According to PBEsol, SrCuCrAs2 in I-4m2 has a volume of 19 Å³/atom. According to r2SCAN+D3(BJ), ZrCl2Br2 in P2/c has a volume of 30 Å³/atom. Experimentally, undoped BaZrO3 (cubic perovskite, Pm-3m) has a band gap of 5.3 eV. At the HSE06 level, Gd incorporated on the Ba sublattice in cubic BaZrO3 (12.5% Gd) shows a calculated widest gap near the Fermi level of 4.807 eV and a calculated gap between filled and empty levels of 0.000 eV. At the PBEsol+DMFT level, Te incorporated on the Se sublattice in W3MoS6Se2 in Imm2 (1 in 4) shows a largest lasting moment of a d shell in the paramagnet of 0.000 μB and a largest instantaneous moment of a d shell of 1.725 μB. According to PBEsol, Ba2TmCu3O6 in P4/mmm has a volume of 14 Å³/atom. At the PBEsol level, Lu incorporated on the Y sublattice in Mg3Y3CuZnAl in P-6 (1 in 9) shows a substitution energy of 0.2 eV. According to GAM, NiAu2Sn4 in C2/m (remark: doubtful: it includes the strain energy of another functional's geometry) has an energy of formation of 0.0 eV/atom. According to PBEsol, LuO2 in C2/m has a shear modulus (Hill average) of 75.88 GPa, a Young's modulus (Hill average) of 198.3 GPa, a Poisson's ratio (Hill average) of 0.307, a longitudinal speed of sound in a polycrystal of 5.328 km/s, a transverse speed of sound in a polycrystal of 2.813 km/s and an elastic Debye temperature of 409.6 K. Experimentally, GaP (F-43m) has a band gap of 2.3 eV (p-type). According to DD-PBE0, cubic GaP has a calculated widest gap near the Fermi level of 2.148 eV and a calculated gap between filled and empty levels of 2.148 eV. According to rVV10, a neutral Se vacancy (site 2 of 4) in TaW2MoSe8 in P-6m2 (36-atom cell) has a density of states within about 0.4 eV of the Fermi level of 0.257 states/eV per atom. According to r2SCAN, Sb incorporated on the Bi sublattice (site 2 of 2) in MgFeBi2O6 in R3 (1 in 8) (remark: doubtful: the cells may differ in a second way, such as a distortion that only some of them made, so their differences needn't come from the stated change) has a substitution energy of -1.4 eV. At the r2SCAN level, NiZrP2 in P4/nmm shows a volume of 14 Å³/atom. According to HSE06, the (001) face of Sr2SnS3 in C2/c (15.9 Å film) has a mean distance to the nearest neighbour of 2.730 Å, a distance between the film's outermost nuclei of 14.59 Å and a shortest distance between two atoms of 2.573 Å. According to r2SCAN, Ti2NbAl9 in Immm has a volume of 16 Å³/atom. At the WC level, the (010) face of Na4LiI5 in Immm (12.7 Å film) shows an electron affinity of 1.9 eV. According to HISS, the (010) face of InAlSe2 in Cc (4.3 Å film) (remark: doubtful: it includes the strain energy of another functional's geometry) has a surface energy of 0.3 J/m2. At the r2SCAN-L level, Mg3CuO4 in Pm-3m shows a volume of 9 Å³/atom. At the rVV10 level, a nanosheet of BiSbSeTe2 in R-3m (1 layer) (remark: doubtful) shows an ionization energy of 5.3 eV. At the HSE06 level, Hf2AsP in R3m shows a calculated band gap of 0.0 eV. According to r2SCAN, a neutral missing Ba atom (14-fold site) in Ba5Pt2In in Fmmm (32-atom cell) has a mean outward shift of the defect site's first shell of neighbours of -0.060 Å and a largest shift of a host atom of 0.257 Å. At the HSE06+D3(BJ) level, neutral antisite Zr on the Sn sublattice (site 1 of 2) in Zr2TiSn2Se10 in P3m1 (45-atom cell, from the pure elements) (remark: doubtful: it includes the strain energy of another functional's geometry) shows a defect formation energy of -2.6 eV. According to r2SCAN, the (010) face of Au3GaSn in P2_1/m (4.2 Å film) has a surface energy of 0.6 J/m2. According to HSE12s, the (001) face of GeTe2 in C2/c (14.4 Å film) (remark: doubtful: this k-mesh is coarse for a metal) has an ionization energy of 5.9 eV. At the PET-OMat-S (machine-learned potential) level, the (100) face of InGa3 in I4/mmm (10.2 Å film) shows a surface energy of 0.5 J/m2. According to PBEsol, the (110) face of MgScZr2 in Pmm2 (7.7 Å film) has a surface energy of 1.4 J/m2. At the PBEsol level, Bi incorporated on the vanadium sublattice in α-Cu3V2O8 (1 in 4) (remark: doubtful: the cells may be in different spin or electronic states, so their differences needn't come from the stated change) shows a density of states within about 0.4 eV of the Fermi level of 0.375 states/eV per atom, a spin polarisation near the Fermi level of -0.66 %, a net spin moment of the cell of 2.044 μB and a largest spin moment on one atom of 0.504 μB. At the r2SCAN level, a neutral Ca vacancy in CaLaPdCu in F-43m (32-atom cell) shows a density of states within about 0.4 eV of the Fermi level of 0.636 states/eV per atom. According to r2SCAN, Si substituting for Ga (next to 8 Ga and 4 Nb) in TiNbGa6 in P4/mmm (1 in 24) has a substitution energy of 0.4 eV. According to r2SCAN, SnGe8Si3 in Pm has a lattice constant a of 6.969 Å, a lattice constant b of 4.019 Å and a lattice constant c of 9.844 Å. According to HSE06, the (110) surface of La4CSe3 in P2/c (10.7 Å film) has a density of states within about 0.2 eV of the Fermi level of 0.303 states/eV per atom. At the r2SCAN level, Sc2In2AlGa2N7 in Cm (remark: doubtful: the cell and its end members may not have kept one structure) shows an energy of mixing from Sc2In2Ga3N7 and Sc2In2Al3N7 in the Cm structure of 2.069 meV/atom. At the PBEsol level, P incorporated on the O sublattice in CaSc2O4 in I4_1/amd (1 in 16) shows a net spin moment of the cell of 1 μB and a largest spin moment on one atom of 0.258 μB.